DFT results

According to HSE06, ScNb2Mo [Immm] has a theoretical E_gap of 0.00 eV.
At the DD-r2SCANH level, C2CuNa [P4/mmm] (-1% [100] uniaxial strain) shows a theoretical E_gap of 2.52 eV.
According to HSE06, Ag2BLi6 [Fm-3m] (with the lattice vectors of Pd6Ag2B) has a theoretical E_gap of 0.00 eV.
According to PBEsol, Cl6Cs2Si [Fm-3m] has a theoretical E_gap of 3.25 eV.
According to N12-SX, β1-AlCu3 has a theoretical E_gap of 0.00 eV.
According to PBEsol, Cr2Ru [Fd-3m] has a theoretical E_gap of 0.00 eV.
At the DD-r2SCANH level, CaRa3Se3Sr2Te3 [Cm] shows a theoretical E_gap of 3.15 eV.
At the HSE06 level, Ba3MgO [Pm-3m] (+1% (001) biaxial strain) shows a theoretical E_gap of 0.00 eV.